Computed values

InAlO3 (R3), ε_biax = -0.5% in the (0001) plane by MACE-MPA-0 (machine-learned potential) → energy relative to the unstrained cell 0.711 meV/atom, mean in-plane stress, positive in tension -1.978 GPa
Sn3Si5 (R3m) by r2SCAN → volume 25.4 Å³ per atom
MgCd2SnO4 (P3m1) by revTPSS → density of states within about 0.2 eV of the Fermi level 0.084 states/eV per atom
Co3Al (P-6m2) by LAK → net moment 1.31 μB per atom
BaCaHf2O6 (P4/mmm) by SCAN (remark: doubtful) → hole mass (harmonic mean over directions) 1.276 m_e
CaZrO3 (Cm), (010)-plane biaxial strain: -2.4%, cell clamped out of plane by r2SCAN → mean distance to the nearest neighbour 2.075 Å, shortest distance from Zr to its first shell of neighbours 1.927 Å, longest distance from Zr to its first shell of neighbours 2.259 Å
spinel CdY2Se4 by PBEsol → volume 28.0 Å³ per atom
InN (Pa-3) by PBEsol → density 7.455 g/cm³, mean distance to the nearest neighbour 2.130 Å, lattice constant a 6.123 Å, mean distance from the N site to its 4 nearest neighbours 2.187 Å [lab value: InN (hexagonal, P63mc): density = 6.88 g/cm³ (298 K)]
Cu2Sc3GaO8 (R-3m), ε_biax = +3% in the (11-20) plane by r2SCAN → largest spin moment on one atom 0.683 μB, energy relative to the unstrained cell 12.00 meV/atom, mean in-plane stress, positive in tension 2.039 GPa
GeSi5N8 (Pm), +3% axial strain in the [010] direction by mBJ → calculated band gap 4.77 eV
Fe3Pt2Ni3 (P4mm) by MACE-MPA-0 (machine-learned potential) → shear modulus (Hill average) 83.85 GPa, Young's modulus (Hill average) 220.3 GPa, elastic constant C11 255.0 GPa, elastic constant C12 167.7 GPa, elastic constant C13 159.5 GPa, elastic constant C33 292.2 GPa
TiN, in the ZrN lattice by PBE+D2 → density of states within about 0.2 eV of the Fermi level 0.607 states/eV per atom, mean Fermi velocity 5.313 10⁵ m/s
MnZrO3 (R-3) by PBE+U → calculated smallest direct gap 3.464 eV
Sn2Ge2S7Se (P3m1) by HSE06 → calculated band gap 0.40 eV
InGaAl2P4 (P3m1), ε_biax = +1.5% in the (0001) plane by GW (G0W0@PBE) → calculated band gap 1.74 eV
CrVSe4 (Imma) by PBE → density of states within about 0.4 eV of the Fermi level 0.683 states/eV per atom, spin polarisation near the Fermi level 64.83 %, largest spin moment on one atom 2.534 μB